Task: estimate the r2SCAN+rVV10 result for the reaction O-InMe2* + glycol → O-InMe(OCH2CH2OH)* + CH4 (co-reactant's ligand exchange; following O-H* + InMe3 → O-InMe2* + CH4; the grafted In is bonded to one O and one OH of the surface) on low-cristobalite SiO2(101) carrying 4.9 single (Q³) SiOH groups per 100 Å² (1.63 nm² cell).
Answer: length of the new indium–oxygen bond in the reaction product 2.07 Å and length of the new hydrogen–oxygen bond in the reaction product 1.02 Å

Task: estimate the r2SCAN+rVV10 result for the reaction O-InEt2* + H2O → O-InEt(OH)* + C2H6 (co-reactant's ligand exchange; following O-H* + InEt3 → O-InEt2* + C2H6; the grafted In is bonded to two O of the surface) on non-crystalline InGaZnO4 bearing 6.9 surface OH groups per nm² (1.16 nm² cell) (remark: one patch of a glass that a learned potential made; other bonds change too).
Answer: length of the new indium–oxygen bond in the reaction product 2.15 Å